monoclinic gallium oxide, gallium monovacancy adjacent to a hafnium atom occupying a gallium lattice site, 4-fold O-coordinated Ga site (mean distance 1.84 Å) and 4-fold O-coordinated Ga site (mean distance 1.84 Å), total magnetic moment 1 μB for q = -1 and 0 μB for q = -2, metastable configuration for q = -1 | r2SCAN meta-GGA (remark: it has rearranged away from the named sites; one charge is never the lowest (negative U); such barriers missed their lab check, and real ones can be far lower) | classical electron capture barrier at charge -1 from the configuration coordinate diagram: 0.28 eV
gas-phase oxidative addition of HI to Pt(CH3)2(CO)2 to form PtH(CH3)2I(CO)2 | PW6B95-D3(BJ)//ωB97X-D3(BJ) (remark: the same calculation in ωB97M-V missed its lab check on transition metals' reaction enthalpies; the path may end in a higher isomer of the product) | ΔH of reaction at 298 K: -10.7 kJ/mol
oxidative addition of CH3CH2I to Rh(hfac)(CO) in the gas phase, giving Rh(C2H5)(hfac)I(CO), hfac: hexafluoroacetylacetonate | ωB97X-D3(BJ) | S(products) − S(reactants) at 298 K and 1 bar: -187.6 J/(mol K) | ΣZPE(products) − ΣZPE(reactants): 5.3 kJ/mol
an isolated pair of neutral Re and Ir atoms, lowest electronic state found, relative to the separate atoms | scalar-relativistic PBE0 (remark: not checked against measurements; lacks spin-orbit coupling, which matters here) | interaction energy ΔE_int at 1.8 Å: 0.394 eV | interaction energy ΔE_int at 2 Å: -2.519 eV
monoclinic HfO2 (space group P21/c), Nb on Hf's site next to interstitial F, charge -1, spin 1/2, about C1 symmetry, nucleus: F with 2 Hf at 2.14 to 2.25 Å, 4 O at 2.26 to 2.46 Å and 1 Nb at 2.50 Å, part of the defect, 2.5 Å from the atom with the most spin | r2SCAN on HSE06 geometries (remark: in a test radical the isotropic part was over 25% off the all-electron value) | isotropic part of the fluorine-19 hyperfine coupling: 10.1 MHz | ¹⁹F dipolar hyperfine coupling T (A∥ = A_iso + 2T): 5.30 MHz
C at an interstitial site near the interface between (0001)-oriented 4H-SiC and its Al2O3 overlayer, depth 4.4 Å in 4H-SiC, interface 1, (0001) Si-face 4H-SiC against Al2O3, 1 C + 2 Si coordinated (charge +2), 1 C + 3 Si coordinated (charge -2) | HSE06 hybrid DFT (remark: one site in one model; shallow levels aren't counted) | stable charge state in the p-type limit (EF at the top of the 4H-SiC valence band): 2 e | defect charge state with the Fermi level at the conduction band edge of 4H-SiC: -2 e
dissociation of adsorbed (CH3)2NNH2 into adsorbed CH3N(CH3)NH and H on Pt(111) | r2SCAN+rVV10//rev-vdW-DF2 (remark: not checked against measurements) | reaction energy relative to isolated adsorbed species, without coadsorbate interactions: -0.28 eV
zinc-blende SiGe (space group F-43m), P on Si's site next to interstitial F, an ordered alloy, charge 0, Cs symmetry, local vibrational mode: the highest of 7, mostly of atoms other than the defect's F and P | r2SCAN meta-GGA | fractional contribution to the mode kinetic energy from a Si neighbour 1.83 Å away from the F of the defect: 0.58 | modal KE fraction (nearby Ge, higher value of 2): 0.06 | modal KE fraction (nearby Ge, lower value of 2): 0.06